First-principles data

tetragonal PdOsSc2 (No. 123), on the lattice of Sc2OsNi by PBEsol => c33 301.6 GPa, c44 77.56 GPa, Poisson's ratio (Voigt–Reuss–Hill average) 0.316, vL (polycrystal) 5.432 km s⁻¹, transverse wave speed cT in a polycrystalline solid 2.818 km s⁻¹, Debye temperature ΘD from the average sound velocity 375.2 K
tetragonal AgCoTi6 (No. 139) by HSE06 => c33 154.2 GPa, c44 91.54 GPa, Poisson's ratio (Voigt–Reuss–Hill average) 0.318, vL (polycrystal) 6.010 km s⁻¹, transverse wave speed cT in a polycrystalline solid 3.107 km s⁻¹, Debye temperature ΘD from the average sound velocity 411.2 K
Sr2NiCu (P63/mmc) by PBEsol => c33 33.37 GPa, c44 5.02 GPa, Poisson's ratio (Voigt–Reuss–Hill average) 0.317, vL (polycrystal) 3.098 km s⁻¹, transverse wave speed cT in a polycrystalline solid 1.604 km s⁻¹, Debye temperature ΘD from the average sound velocity 174.3 K
tetragonal Al4InNSb4 (No. 82), at 1 GPa by HSE06 => c33 107.4 GPa, c44 48.94 GPa, Poisson's ratio (Voigt–Reuss–Hill average) 0.288, vL (polycrystal) 5.021 km s⁻¹, transverse wave speed cT in a polycrystalline solid 2.741 km s⁻¹, Debye temperature ΘD from the average sound velocity 314.5 K
Na2ThSb2 (P-3m1) by HSEsol => c33 78.83 GPa, c44 22.80 GPa, Poisson's ratio (Voigt–Reuss–Hill average) 0.328, vL (polycrystal) 3.913 km s⁻¹, transverse wave speed cT in a polycrystalline solid 1.982 km s⁻¹, Debye temperature ΘD from the average sound velocity 210.8 K
CuNi2InSb (P3m1) by r²SCAN => c33 204.9 GPa, c44 51.42 GPa, Poisson's ratio (Voigt–Reuss–Hill average) 0.318, vL (polycrystal) 4.731 km s⁻¹, transverse wave speed cT in a polycrystalline solid 2.446 km s⁻¹, Debye temperature ΘD from the average sound velocity 325.1 K
Hf5Zn (P4/mmm) by PBEsol => c33 136.9 GPa, c44 80.23 GPa, Poisson's ratio (Voigt–Reuss–Hill average) 0.309, vL (polycrystal) 3.687 km s⁻¹, transverse wave speed cT in a polycrystalline solid 1.940 km s⁻¹, Debye temperature ΘD from the average sound velocity 237.1 K
LiVSe2 (P-3m1), at 4 GPa by PBEsol => c33 105.1 GPa, c44 53.34 GPa, largest atomic spin magnetic moment 1.830 μ_B
tetragonal TiZnCu2S4 (No. 82) by HSE12s => c33 95.32 GPa, c44 31.02 GPa, Poisson's ratio (Voigt–Reuss–Hill average) 0.351, vL (polycrystal) 5.151 km s⁻¹, transverse wave speed cT in a polycrystalline solid 2.470 km s⁻¹, Debye temperature ΘD from the average sound velocity 307.8 K
tetragonal NiCo2Mo (No. 123) by r²SCAN => c33 404.2 GPa, c44 159.4 GPa, Poisson's ratio (Voigt–Reuss–Hill average) 0.297, vL (polycrystal) 6.691 km s⁻¹, transverse wave speed cT in a polycrystalline solid 3.597 km s⁻¹, Debye temperature ΘD from the average sound velocity 531.9 K
rhombohedral ZnBe3STe3 (No. 160) by PBEsol => c33 127.9 GPa, c44 34.57 GPa, Poisson's ratio (Voigt–Reuss–Hill average) 0.249, vL (polycrystal) 4.817 km s⁻¹, transverse wave speed cT in a polycrystalline solid 2.786 km s⁻¹, Debye temperature ΘD from the average sound velocity 332.5 K
tetragonal CuRh5Ni4 (No. 123) by PBEsol => c33 312.7 GPa, c44 158.6 GPa, Poisson's ratio (Voigt–Reuss–Hill average) 0.311, vL (polycrystal) 5.996 km s⁻¹, transverse wave speed cT in a polycrystalline solid 3.143 km s⁻¹, Debye temperature ΘD from the average sound velocity 455.6 K
hexagonal TlMg7 (No. 187) by PBEsol => c33 58.56 GPa, c44 17.95 GPa, Poisson's ratio (Voigt–Reuss–Hill average) 0.312, vL (polycrystal) 4.183 km s⁻¹, transverse wave speed cT in a polycrystalline solid 2.186 km s⁻¹, Debye temperature ΘD from the average sound velocity 257.6 K
tetragonal In2AgPt3 (No. 123) by r²SCAN => c33 189.2 GPa, c44 58.74 GPa, Poisson's ratio (Voigt–Reuss–Hill average) 0.439, vL (polycrystal) 3.566 km s⁻¹, transverse wave speed cT in a polycrystalline solid 1.174 km s⁻¹, Debye temperature ΘD from the average sound velocity 154.2 K
tetragonal RuGe2 (No. 123), on the lattice of RuSi2 by PBEsol => c33 528.3 GPa, c44 32.90 GPa, Poisson's ratio (Voigt–Reuss–Hill average) 0.365, vL (polycrystal) 6.085 km s⁻¹, transverse wave speed cT in a polycrystalline solid 2.806 km s⁻¹, Debye temperature ΘD from the average sound velocity 388.5 K
tetragonal AgCs5O2Te (No. 123) by GAM => c33 23.63 GPa, c44 4.84 GPa, Poisson's ratio (Voigt–Reuss–Hill average) 0.328, vL (polycrystal) 2.411 km s⁻¹, transverse wave speed cT in a polycrystalline solid 1.220 km s⁻¹, Debye temperature ΘD from the average sound velocity 116.4 K
tetragonal Ni8MoV (No. 83) by PBEsol => c33 328.6 GPa, c44 147.0 GPa, Poisson's ratio (Voigt–Reuss–Hill average) 0.320, vL (polycrystal) 6.388 km s⁻¹, transverse wave speed cT in a polycrystalline solid 3.289 km s⁻¹, Debye temperature ΘD from the average sound velocity 493.6 K
AgTl5 (P4/mmm) by PBEsol => c33 46.05 GPa, c44 9.95 GPa, Poisson's ratio (Voigt–Reuss–Hill average) 0.438, vL (polycrystal) 1.992 km s⁻¹, transverse wave speed cT in a polycrystalline solid 0.661 km s⁻¹, Debye temperature ΘD from the average sound velocity 75.32 K
trigonal RuNb2 (No. 164) by HSE06 => c33 353.1 GPa, c44 136.2 GPa, Poisson's ratio (Voigt–Reuss–Hill average) 0.305, vL (polycrystal) 6.242 km s⁻¹, transverse wave speed cT in a polycrystalline solid 3.306 km s⁻¹, Debye temperature ΘD from the average sound velocity 435.5 K
Y2S3 (P-3m1) by HSE06 => c33 82.82 GPa, c44 41.83 GPa, Poisson's ratio (Voigt–Reuss–Hill average) 0.397, vL (polycrystal) 4.880 km s⁻¹, transverse wave speed cT in a polycrystalline solid 2.018 km s⁻¹, Debye temperature ΘD from the average sound velocity 237.9 K
tetragonal PdRu3Zr8 (No. 123) by PBEsol => c33 191.2 GPa, c44 68.63 GPa, Poisson's ratio (Voigt–Reuss–Hill average) 0.311, vL (polycrystal) 5.214 km s⁻¹, transverse wave speed cT in a polycrystalline solid 2.728 km s⁻¹, Debye temperature ΘD from the average sound velocity 342.5 K
PbTe2 (I4/mcm) by LDA => c33 56.63 GPa, c44 21.79 GPa, Poisson's ratio (Voigt–Reuss–Hill average) 0.339, vL (polycrystal) 2.989 km s⁻¹, transverse wave speed cT in a polycrystalline solid 1.474 km s⁻¹, Debye temperature ΘD from the average sound velocity 155.4 K
Y4AuHg (P4/mmm) by r²SCAN => c33 75.91 GPa, c44 35.07 GPa, Poisson's ratio (Voigt–Reuss–Hill average) 0.305, vL (polycrystal) 3.517 km s⁻¹, transverse wave speed cT in a polycrystalline solid 1.864 km s⁻¹, Debye temperature ΘD from the average sound velocity 204.8 K
tetragonal Zn2Ir2TiScMg2 (No. 115), on the lattice of Mg2TiVIr2Zn2 by PBEsol => c33 208.2 GPa, c44 103.0 GPa, Poisson's ratio (Voigt–Reuss–Hill average) 0.346, vL (polycrystal) 5.192 km s⁻¹, transverse wave speed cT in a polycrystalline solid 2.518 km s⁻¹, Debye temperature ΘD from the average sound velocity 345.5 K
SnSe2 (R-3m) by r²SCAN+D3(BJ) => c33 26.60 GPa, c44 7.11 GPa, Poisson's ratio (Voigt–Reuss–Hill average) 0.251
tetragonal Bi2LuY (No. 123) by PBEsol => c33 148.2 GPa, c44 21.94 GPa, Poisson's ratio (Voigt–Reuss–Hill average) 0.258, vL (polycrystal) 3.337 km s⁻¹, transverse wave speed cT in a polycrystalline solid 1.905 km s⁻¹, Debye temperature ΘD from the average sound velocity 203.8 K
tetragonal SnMg6SiO2 (No. 123) by r²SCAN => c33 160.8 GPa, c44 64.90 GPa, Poisson's ratio (Voigt–Reuss–Hill average) 0.210, vL (polycrystal) 6.911 km s⁻¹, transverse wave speed cT in a polycrystalline solid 4.189 km s⁻¹, Debye temperature ΘD from the average sound velocity 553.6 K
RbCoS2 (R-3m) by PBEsol => c33 114.6 GPa, c44 39.46 GPa, Poisson's ratio (Voigt–Reuss–Hill average) 0.257, vL (polycrystal) 5.303 km s⁻¹, transverse wave speed cT in a polycrystalline solid 3.033 km s⁻¹, Debye temperature ΘD from the average sound velocity 378.5 K
trigonal IrCdCsCl6 (No. 149) by vdW-DF-cx => c33 23.00 GPa, c44 8.39 GPa, Poisson's ratio (Voigt–Reuss–Hill average) 0.357, vL (polycrystal) 2.807 km s⁻¹, transverse wave speed cT in a polycrystalline solid 1.324 km s⁻¹, Debye temperature ΘD from the average sound velocity 141.5 K
Pd2Pb3 (P63/mmc) by HSE06 => c33 111.2 GPa, c44 28.63 GPa, Poisson's ratio (Voigt–Reuss–Hill average) 0.369, vL (polycrystal) 3.006 km s⁻¹, transverse wave speed cT in a polycrystalline solid 1.368 km s⁻¹, Debye temperature ΘD from the average sound velocity 159.3 K
rhombohedral Mo3NbTa2 (No. 166), on the lattice of Hf2NbMo3 by PBEsol => c33 276.7 GPa, c44 58.10 GPa, Poisson's ratio (Voigt–Reuss–Hill average) 0.350, vL (polycrystal) 4.865 km s⁻¹, transverse wave speed cT in a polycrystalline solid 2.334 km s⁻¹, Debye temperature ΘD from the average sound velocity 298.4 K
tetragonal Ru3Hf5 (No. 123), on the lattice of Ti5Ru3 by r²SCAN => c33 471.0 GPa, c44 148.7 GPa, Poisson's ratio (Voigt–Reuss–Hill average) 0.314, vL (polycrystal) 5.604 km s⁻¹, transverse wave speed cT in a polycrystalline solid 2.919 km s⁻¹, Debye temperature ΘD from the average sound velocity 394.7 K